{"formula": "Li3 Mg1 Ni4 O8", "sg": "P2/m", "xc": "r2SCAN meta-GGA", "formation energy [eV/atom]": -1.67}
{"formula": "cubic perovskite RbPbF3", "sg": "Pm-3m", "xc": "HSE06 hybrid DFT", "calculated band gap [eV]": 3.94}
{"formula": "Al2 O7 Si1 Sr2", "sg": "P21", "xc": "r2SCAN meta-GGA", "net magnetic moment [μB/atom]": 0.00}
{"formula": "B2 Be2 Ca1 O6", "sg": "R-3", "xc": "r²SCAN+rVV10", "volume [Å³/atom]": 10.5}
{"formula": "Ba1 Hg1 O2", "sg": "P63/mmc", "xc": "r2SCAN meta-GGA", "electronic permittivity by r2SCAN": 3.60}
{"formula": "O6 Sr2 Ti1 V1", "sg": "P4/mmm", "xc": "r²SCAN+U", "largest atomic moment [μB]": 0.83, "magnetisation [T]": 0.00, "size of the spin polarisation at Fermi level [%]": 0.0, "lead of parallel spins over the best other order [meV per magnetic atom]": -2}
{"formula": "NaLuAg6O8", "sg": "Pm-3", "xc": "r2SCAN meta-GGA", "volume [Å³/atom]": 13.3}
{"formula": "Cr5 Li13 O18", "sg": "C2/c", "xc": "r²SCAN+U+rVV10", "density [g/cm³]": 3.61, "energy above competing phases [meV/atom]": 33}
{"formula": "O5 Te2", "sg": "P21", "xc": "DFT (PBE)", "net magnetic moment [μB/atom]": 0.00}
{"formula": "Mo1 Se6 Ta2", "sg": "Cm", "xc": "r²SCAN+rVV10", "net magnetic moment [μB/atom]": 0.00}
{"formula": "cubic Laves phase EuRh2", "xc": "r2SCAN meta-GGA", "bulk modulus [GPa]": 137}
{"formula": "Ag1 F5 K1", "sg": "P21", "xc": "r2SCAN meta-GGA", "volume [Å³/atom]": 14.9}
{"formula": "Co1 In1 O3", "sg": "P63mc", "xc": "r²SCAN+U", "calculated band gap [eV]": 0.61}
{"formula": "NiAs-type VP", "case": "u: 7.3, j: 0.96, double counting: fixed, kelvin: 600", "xc": "PBEsol+DMFT at 600 K with U = 7.3 eV, J = 0.96 eV and a fixed double counting", "magnetic ions' share of the states at the poorer edge of the gap by DMFT, taken as 0 if there is no gap or a wide band sets it [%]": 0.0}
{"formula": "Ga4 Li1 Lu1", "sg": "P-6m2", "xc": "r2SCAN meta-GGA", "density [g/cm³]": 7.15, "energy above competing phases [meV/atom]": -62, "cohesive energy [eV/atom]": 3.40, "states at Fermi level [per eV per atom]": 0.09}
{"formula": "Nb2InC MAX phase", "case": "wavelength: 633, thickness: 10", "xc": "r2SCAN meta-GGA", "least plasma energy over polarisations [eV]": 3.18, "reflectance at 633 nm [%]": 46, "plasmonic quality −ε1/ε2 at 633 nm": 0.00, "lightness L*": 74, "redness a*": 2, "yellowness b*": -5}